DFT results

PBEsol gives a (001) slab of PdPtTe2 (C2/m, no. 12) (20.3 Å thick) (remark: doubtful: it includes the strain energy of another functional's geometry) a surface energy of 0.9 J/m². PBEsol predicts that a (001) slab of Nb2CN (Pmmn, no. 59) (18.8 Å thick) has a surface energy of 2.2 J/m². LDA predicts that a (10-10) slab of RbC8 (P6/mmm, no. 191) (17.2 Å thick) has a surface energy of 3.1 J/m². r2SCAN predicts that a (11-20) slab of ordered Cd0.2Zn0.8Se (R3m, no. 160) (8.2 Å thick) (remark: doubtful: it includes the strain energy of another functional's geometry) has a surface energy of 0.4 J/m².